Simulation summary

CmH2Cl (space group P-3m1, no. 164) was studied in r2SCAN+rVV10, where its splitting between the top valence band and the next same-spin band equals 1.06 eV.
MgMn4O8 (space group C2/m, no. 12) was studied in r2SCAN+U, where its splitting between the top valence band and the next same-spin band equals 0.15 eV.
Within r2SCAN+rVV10, K2CrHf2Se6 (space group C2/m) is found to have a splitting between the top valence band and the next same-spin band of 1.11 eV.
Within r2SCAN+U+rVV10, Cs3SrMn2Br9 (space group P-3m1, no. 164) is found to have a splitting between the top valence band and the next same-spin band of 0.00 eV.
Within r2SCAN+U+rVV10, Tl2MoSCl5 (space group I4mm, no. 107) is found to have a splitting between the top valence band and the next same-spin band of 0.21 eV.
Within r2SCAN+rVV10, CoSe (space group P-3m1, no. 164) is found to have a splitting between the top valence band and the next same-spin band of 0.00 eV.
Within r²SCAN, CaGd2O4 (space group Pnma, no. 62) is found to have a splitting between the top valence band and the next same-spin band of 0.00 eV.
TlPuSn2Cl8 (space group P-1, no. 2) was studied in r2SCAN+rVV10, where its splitting between the top valence band and the next same-spin band equals 0.15 eV and its energy separation between the spin-up and spin-down valence-band maxima equals 1.08 eV.
CrVO4-type TiPO4 (space group Cmcm, no. 63) was studied in r2SCAN+U, where its splitting between the top valence band and the next same-spin band equals 2.26 eV.
Within r2SCAN+U, Mn3O2F4 (space group P4_2/mnm, no. 136) is found to have a splitting between the top valence band and the next same-spin band of 0.04 eV.
Within r²SCAN, CaRhF6 (space group P312, no. 149) is found to have a splitting between the top valence band and the next same-spin band of 0.00 eV.
Within r2SCAN+U+rVV10, Cs2MnCl2F2 (space group I4/mmm, no. 139) is found to have a splitting between the top valence band and the next same-spin band of 0.54 eV.